Computed values

[DFT (PBE)] Fe3Co (Pmma), Ni substituting for Co, 25% Ni: density of states N(E) averaged over approximately EF ± 0.4 eV = 0.738 states/eV per atom, spin polarization P close to the Fermi level = -21.08 %, net spin magnetic moment per cell = 36.3 Bohr magnetons, highest spin magnetic moment among all atomic sites = 2.731 Bohr magnetons
[PET-MAD-S 1.6 (machine-learned potential)] HfTa2C3 (Immm), (001) surface, 9.6 Å film: surface energy = 3.87 J/m²
[DFT (PBEsol)] Au (gold), (001) slab, d_slab = 8.2 Å: mean NN distance = 2.860 angstrom, extent of the slab's atomic coordinates along the surface normal = 6.044 angstrom, smallest interatomic separation = 2.860 angstrom
[DFT (PBE)] orthorhombic Ga3AlAs2Sb2 (Pmm2), neutral V_As (next to 2 Al and 2 Ga), 32-atom simulation cell: calculated gap between the highest occupied and lowest unoccupied levels = 0.000 eV
[PET-OMAD-S (machine-learned potential)] orthorhombic IrSn4 (110) surface (Ccce), d_slab = 11.3 Å: surface energy = 0.86 J/m²
[DFT (r2SCAN)] tetragonal LaSnPb2 (P4/mmm): GH = 24.89 GPa, VRH-averaged elastic modulus E = 64.78 GPa, Poisson's ratio (Voigt–Reuss–Hill average) = 0.302, vL (polycrystal) = 3.037 km s⁻¹, vt (polycrystal) = 1.619 km s⁻¹, Debye temperature (elastic) = 174.5 K
[DFT (LDA)] alpha-cristobalite silica (001) surface (P43212), d_slab = 15.5 Å: surface energy = 2.29 J/m²; vs experimental value: SiO2 (amorphous): mean surface energy = 0.26 J/m² (siloxane (Si-O-Si) surface)
[DFT (PBE)] rhombohedral Co4GeSi3 (R3), Sn_Ge, site fraction 1/4: energy of substitution = 1.32 eV